Calculated properties

Formula & Space group & System & Theory & Remark & Result \\
\hline
trirutile MgBi2O6 & - & under uniaxial strain of +1.5% in the [110] direction & TM & - & volume 13 Å³/atom \\
σ-Ta2Al & P42/mnm & +2.4% biaxial strain in the (001) plane & r2SCAN & - & strain normal to the (001) plane -1.531 % \\
rhombohedral S & R-3 & +2.25% biaxial strain in the (0001) plane, other dimensions held & PBEsol+D3 & - & mean electron mass 1.37 m_e \\
Mg4Zn2STe5 & P3m1 & on the lattice of Mg4Sn2STe5 & TM & - & density of states within about 0.4 eV of the Fermi level 0.177 states/eV per atom \\
Pt5CuP & P4/mmm & - & optPBE-vdW & - & density of states within about 0.2 eV of the Fermi level 0.799 states/eV per atom \\
MgVO3 & Cmcm, #63 & - & SevenNet-0 (machine-learned potential) & - & bulk modulus 100 GPa \\
KFeHf2O6 & Amm2, #38 & - & r2SCAN & not the ground state & hole mass (harmonic mean over directions) 1.782 m_e; largest spin moment on one atom 4.029 μB \\
Cd4ZnSe5 & I-4 & -3.6% biaxial strain in the (001) plane, other dimensions held & HSE06 & - & mean distance to the nearest neighbour 2.505 Å; shortest distance from Zn to its first shell of neighbours 2.416 Å; longest distance from Zn to its first shell of neighbours 2.416 Å \\
RhPd3 & Pmmn, #59 & - & HSEsol & doubtful & volume 14 Å³/atom \\
Cu2Au3Sb & Cmmm, #65 & - & PET-MAD-S 1.6 (machine-learned potential) & - & energy of formation 0.1 eV/atom \\
Fe5Co6Ga & Immm, #71 & - & PBEsol & - & energy of formation -0.1 eV/atom \\
EuS2 & P21/c, #14 & - & TM & - & net moment 2.1 μB/atom \\
FeAlGe & P42/mmc, #131 & - & SevenNet-0 (machine-learned potential) & - & energy relative to the P4/nmm structure 45.35 meV/atom \\
FeCo2Rh & I4/mmm, #139 & - & BLYP & doubtful: it includes the strain energy of another functional's geometry & energy of formation 0.1 eV/atom \\
Co3NiCu2 & P4mm & +1% biaxial strain in the (001) plane & LDA & - & density of states within about 0.2 eV of the Fermi level 1.014 states/eV per atom; spin polarisation near the Fermi level -64.17 %; largest spin moment on one atom 1.535 μB \\
C6H18SSi2 & C2/c & at 4 GPa & r2SCAN+rVV10 & - & mean electron mass 0.71 m_e \\